Simulation summary

r²SCAN+rVV10 gives the reaction Si-O + H2S → Si-SH + H-O of one molecule with one Si-O bond in amorphous HfSiO4 (at one 1.62 Å bond picked as typical, with the attacked Si bonded to 4 O, and the leaving O to 2 Si at an angle of 138° to the bond, with the molecule beside it, before it reacts) (remark: a learned potential made the glass) a Bader charge of the attacked Si of 3.26 e, a Bader charge of the leaving O of -1.63 e, a Bader charge of the molecule's S of 0.09 e and a Bader charge of the transferred H of -0.03 e.